* reaction Ru(chd)(CO)3* → Ru(CO)3* + chd* on Ru(10-15) precovered with 5.9 CO per nm², 1.69 nm² cell, chd: 1,3-cyclohexadiene: RPBE//rev-vdW-DF2 (remark: the barrier may be far too high, as the path may not begin at the reactant's lowest pose; the clean surface was searched harder than the layer; it binds differently on the clean surface; DFT didn't follow the whole path; the clean surface's value is doubtful) energy of the transition state less that on the clean surface, both relative to the gas 2.09 eV